Simulation summary

At the r2SCAN level, SrPtSn$_2$Si (space group I4mm) shows a C11 of 122 GPa, a C12 of 46.7 GPa, a C13 of 61.3 GPa, a C33 of 127 GPa, a C44 of 41.0 GPa and a C66 of 34.3 GPa.

According to r2SCAN, Y$_2$NbPt$_4$Ge$_3$ (space group P$\bar{4}$m2) has a N(E$_F$) with SOC of 0.55 per eV per atom.